Computed values

crystal & space group & theory & result \\
\hline
magnesium hydroxyfluoride & Pnma & DFT-r2SCAN & vibrational Helmholtz energy A_vib at 50 K 128 meV per atom; vibrational Helmholtz energy A_vib at 100 K 127 meV per atom; vibrational Helmholtz energy A_vib at 200 K 122 meV per atom; vibrational Helmholtz energy A_vib at 298 K 110 meV per atom; vibrational Helmholtz energy A_vib at 600 K 43 meV per atom; vibrational Helmholtz energy A_vib at 1000 K -96 meV per atom \\
lithium tartrate & C2221 & r²SCAN and r²SCAN+rVV10 & ε_inf 2.37; ionic part of the relative permittivity 1.48; n 1.54; birefringence 0.096; sub-gap reflectivity R 0.045; αe 11.1 Å³ per formula unit \\